PBEsol on HSE06 geometries gives Au on Hf's site in monoclinic HfO2 (P21/c) (charge -2, spin 1/2, about C1 symmetry) a combined contribution of all gold atoms to the net spin magnetisation of 0.49 electrons, a combined contribution of all hafnium atoms to the net spin magnetisation of 0.04 electrons and a combined contribution of all oxygen atoms to the net spin magnetisation of 0.47 electrons.